Computed values

Crystal  Space group  Case  measured  Functional  Remark  Result
Cd3Pb5O8  Imm2  -  -  PBE+D3(BJ)  -  volume 19.1 A^3/atom
In2AsSb  P3m1  -  -  PET-OMat-S+D3(BJ) (machine-learned potential)  -  volume 31.8 A^3/atom
ordered Hg$_{0.25}$Zn$_{0.75}$S$_{0.5}$Se$_{0.5}$  P3m1  -  -  LDA  -  bulk modulus K 72 GPa
rock-salt CaSe  -  -  band gap = 3.85 eV (NaCl type, single crystal, 2 K, indirect, X conduction band to Gamma valence band)  PBE  -  theoretical VBM–CBM gap 2.36 eV
ordered Hf$_{0.5}$Zr$_{0.5}$NbO$_4$  P2/m  -  -  MACE-MPA-0 (machine-learned potential)  -  G$_{VRH}$ 89.06 GPa; Young's modulus E in the Hill approximation 240.4 GPa
RuIrCu$_6$Al$_8$  Cmmm  [100] axis strained uniaxially by -0.5%  -  revPBE  -  N(E) within ~0.4 eV of E$_F$ 0.293 states/eV per atom; strain energy 0.086 meV per atom; σ$_{uniaxial}$ (tensile > 0) -0.506 GPa
ordered In$_{0.5}$Al$_{0.25}$Ga$_{0.25}$Sb$_{0.75}$As$_{0.25}$  Cm  -  -  r2SCAN  -  average nearest-neighbor distance at the 4-coordinate Sb site 2.730 angstrom
TiSiGe  F222  -  -  MS2  -  N(E) within ~0.2 eV of E$_F$ 0.352 states/eV per atom
Mg2Cd3Te5  R3m  -1% uniaxial strain along [0001]  -  PBEsol  -  hole effective mass (harmonic mean over directions) 0.243 mₑ; strain energy 0.545 meV per atom; σ$_{uniaxial}$ (tensile > 0) -0.462 GPa
AgCu$_3$Au$_2$Sn$_2$  Amm2  -  -  PBEsol  -  N(E) within ~0.2 eV of E$_F$ 0.271 states/eV per atom
BaHI  P4/nmm  applied [100]–[001] shear of +3.38%  -  LDA (VWN)  -  theoretical E$_g$ (direct) 2.231 eV
Ti$_6$AgAu  P4/mmm  ordered P4/mmm structure with 33% unlike-atom pairs  -  vdW-DF-C09  doubtful: it includes the strain energy of another functional's geometry  ΔE vs. Fm$\bar{3}$m order 1.235 meV per atom